With r²SCAN, we obtain for a rhenium-on-indium substitution in bixbyite In2O3 (space group Ia-3) (in its lowest form at each charge) (remark: not checked against measurements) a charge-state +1 relaxation volume, Fermi level pinned to the valence band edge of -3.7 Å3 and a ΔV_rel (q = +1, E_F = E_C) of 1.7 Å3.
Calculations on a vacant nickel site in NiAl intermetallic (space group Pm-3m) with PBEsol + transition-state theory with r2SCAN vibrations (remark: the same calculation in r2SCAN missed its lab check on diffusion in compounds) yield a lg D of the migrating defect, D in cm² s⁻¹, 300 °C of -23.5.